Calculated properties

Fe11Si5 (space group #221), Mn_Si (site 1 of 3), 1/10 substitution / PET-OMat-S (machine-learned potential) / substitution energy E_sub 0.71 eV